First-principles data

r2SCAN+rVV10 gives BaCuHSe [P4/nmm] a formation energy per atom of -0.9 eV per atom.

r²SCAN predicts that Li2MgMn3N3 [P2_1/m] has a formation energy per atom of -0.5 eV per atom.

PBE predicts that Cr4GaSe8 [Imm2] has a formation energy per atom of -0.5 eV per atom.

PBE gives H3O3Y [R3c] a formation energy per atom of -1.9 eV per atom. Measurements on H3O3Y (P63/m) find a formation enthalpy of -1435 kJ/mol, or -2.125 eV/atom (298 K).

r²SCAN predicts that Ge3Sr5 [I4/mcm] has a formation energy per atom of -0.7 eV per atom.

r2SCAN+rVV10 gives Cu2IO6 [P2/m] a formation energy per atom of -0.5 eV per atom.

r2SCANh gives CsMgSb [P4/nmm] a formation energy per atom of -0.8 eV per atom.

PBE gives NTi3 [P6_322] a formation energy per atom of -1.0 eV per atom.

r2SCAN+rVV10 gives BaMgSe4Si [Ama2] a formation energy per atom of -1.4 eV per atom.

r2SCAN+U gives Li2MoO3 [C2/m] a formation energy per atom of -2.1 eV per atom.

r²SCAN predicts that BaCaBi2 [Imm2] has a formation energy per atom of -0.9 eV per atom.

r²SCAN predicts that Ga5Li2 [P4/mmm] has a formation energy per atom of -0.1 eV per atom.